According to r2SCAN fit to orders, copper iron disulfide (CuFeS<sub>2</sub>) (space group Pna2<sub>1</sub>) (transition: Néel) has a T_N^MF (total-energy mapping) of 1648 K and a paramagnetic Curie temperature θ<sub>p</sub> by total-energy mapping of magnetic orders of -1862 K.

At the r2SCAN+U fit to orders, mean field level, VO(OH) (space group Pc) (transition: Néel) shows a T_N^MF (total-energy mapping) of 227 K.

At the r2SCAN+U fit to orders, mean field level, FeCrO(PO<sub>4</sub>) (space group C2/c) (transition: Néel) shows a T_N^MF (total-energy mapping) of 148 K.

At the r2SCAN+U+rVV10 fit to orders, mean field level, vanadous chloride (VCl<sub>2</sub>) (space group P-31c) (transition: Néel) shows a T_N^MF (total-energy mapping) of 385 K.

At the r2SCAN+U fit to orders level, FeAlSb<sub>2</sub>O<sub>8</sub> (space group P2/m) (transition: Néel) shows a T_N^MF (total-energy mapping) of 65 K, a paramagnetic Curie temperature θ<sub>p</sub> by total-energy mapping of magnetic orders of -74 K, a magnon bandwidth from energy mapping of 7 meV and a magnon speed from a fit to the energies of magnetic configurations of 3.3 km s⁻¹.

At the r2SCAN+rVV10 fit to orders, mean field level, Sr<sub>3</sub>CrSbO<sub>3</sub> (space group P6<sub>3</sub>/m) (transition: Néel) shows a T_N^MF (total-energy mapping) of 1248 K.

According to r2SCAN+U fit to orders, brownmillerite La<sub>2</sub>Co<sub>2</sub>O<sub>5</sub> (transition: Néel) has a T_N^MF (total-energy mapping) of 291 K, a paramagnetic Curie temperature θ<sub>p</sub> by total-energy mapping of magnetic orders of -239 K, a magnon bandwidth from energy mapping of 59 meV and a magnon speed from a fit to the energies of magnetic configurations of 10.2 km s⁻¹.

At the r2SCAN+U fit to orders, mean field level, MnO (space group Pbca) (transition: Néel) shows a T_N^MF (total-energy mapping) of 349 K.